First-principles data

Crystal  System  Method  Remark  Result
ZrO₂ in the tetragonal P42/nmc structure with 1.56% N and 1.56% H on the anion sublattice  Zr₃₂O₆₂NH supercell, cell shape and volume relaxed to zero stress  r²SCAN+rVV10  not checked against measurements  calculated band gap (counting any defect levels) 4.07 eV
La-doped m-Hf₀.₂₅Zr₀.₇₅O₂ (P21/c), 12.5 cat% La, with 3.12% compensating O vacancies  zero external stress, random alloy modelled by one Zr₂₁Hf₇La₄O₆₂ SQS  r²SCAN  not checked against measurements  calculated band gap (counting any defect levels) 4.07 eV
polar orthorhombic (Pca21) ZrO₂ with Ca on 6.25% of the cation sites and Mo on 6.25% of the cation sites  σ = 0, Zr₂₈Ca₂Mo₂O₆₄ SQS (one configuration), lowest path found for P reversal of 32 f.u., no constraint on the path  HSE06 on r²SCAN+rVV10 geometries  -  calculated band gap (at the transition state) 3.39 eV
ZrO₂ in the tetragonal P42/nmc phase with S at an anion-site fraction of 6.25%  Zr₃₂O₆₀S₄ supercell, cell shape and volume relaxed to zero stress  HSE06 on r²SCAN+rVV10 geometries  not checked against measurements; the tetragonal cell is distorted, and is tetragonal only on average  calculated band gap (counting any defect levels) 4.01 eV